Computed values

- BH2F adsorbate on Mo(110): r2SCAN+rVV10//rev-vdW-DF2 (remark: the same calculation in rev-vdW-DF2 missed its lab check on binding energies) free energy of adsorption with harmonic vibrational contributions at 200 °C and 10 Pa -1.07 eV, free energy of adsorption with harmonic vibrational contributions at 300 °C and 10 Pa -0.81 eV, free energy of adsorption with harmonic vibrational contributions at 400 °C and 10 Pa -0.56 eV